Simulation summary

r2SCAN+U+rVV10 run on GdCrBr₆ [C2] finished: electron mass within layers = 4.7 m_e, electron density of states mass = 3.0 m_e, effective density of conduction states at 300 K = 1.3e+20 per cm³, distance to the next conduction band of its spin = 0.08 eV, distance to the conduction bottom of the other spin = 1.36 eV, hole mass = 2.6 m_e
r2SCAN+rVV10 run on PuS₂Br₂ [C2/m] finished: electron mass within layers = 46 m_e, electron density of states mass = 16 m_e, effective density of conduction states at 300 K = 1.7e+21 per cm³, distance to the next conduction band of its spin = 0.04 eV, hole mass = 7.9 m_e, hole mass within layers = 13 m_e
r2SCAN+U run on TlNb₃VCl₁₁ [Pnma] finished: electron mass within layers = 43 m_e, electron density of states mass = 9.3 m_e, effective density of conduction states at 300 K = 7.1e+20 per cm³, distance to the next conduction band of its spin = 0.00 eV, hole mass = 31 m_e, hole mass within layers = 26 m_e
r2SCAN+rVV10 run on Zr₂TeSe₃ [Cc] finished: electron mass within layers = 0.37 m_e, electron density of states mass = 1.1 m_e, effective density of conduction states at 300 K = 2.9e+19 per cm³, distance to the next conduction band = 0.00 eV, hole mass = 0.32 m_e, hole mass within layers = 0.22 m_e